1. aluminum nitride/AlGaN (Al content 50%) heterojunction on Al0.6875Ga0.3125N(0001): HSE06 with spin–orbit coupling electron barrier from the first layer into the second -0.807 eV, calculated first layer's gap 5.461 eV, calculated second layer's gap 4.326 eV
2. monolayer ZrS2 on Cr(110): r2SCAN+rVV10 (remark: the sheet didn't stay whole) unrelaxed work of separation 3.017 J/m², spacing 1.806 Å, work function of the contact 4.925 eV, change of vacuum level on adding the sheet 0.161 eV
3. copper (111) [Fm-3m]/ceria (111) [Fm-3m] junction: r2SCAN+rVV10 shortest distance across 1.98 Å, interface dipole 0.44 eV
4. zinc (0001)/tantalum(V) nitride (110) (pseudobrookite type): r2SCAN+rVV10 with HSE06 band edges electron barrier 0.28 eV
5. zinc/diamond (111) stack: r²SCAN interface energy 3.48 J/m²
6. IrGa on AlN(000-1): r²SCAN interface energy 1.65 J/m²
7. Ti2AlN/aluminum nitride (0001) stack: r²SCAN interface energy -0.83 J/m²
8. P-4m2 InGaSb2(100) [zincblende (110)] on P6222 CrSi2(10-10): r2SCAN+rVV10 shortest distance across 2.67 Å
9. silver aluminum sulfide (103) [I-42d]/copper indium sulfide (103) [I-42d] junction: r2SCAN+rVV10 work of separation 1.78 J/m², shortest distance across 2.27 Å, interface dipole 0.66 eV
10. zinc tin antimonide (100) [I-42d]/copper aluminum ditelluride (001) [I-42d], fit 2: r2SCAN+rVV10 (remark: not checked against measurements) valence offset (film less substrate) 0.12 eV, conduction offset (film less substrate) -1.38 eV
11. platinum diselenide (0001) [P-3m1]/copper germanium sulfide (010) [Cc] junction: r2SCAN+rVV10 shortest distance across 3.20 Å, interface dipole 0.00 eV
12. RuTa on a hafnium silicate substrate: r2SCAN with HSE06 band edges (remark: a learned potential made the glass; doubtful) hole barrier 4.514 eV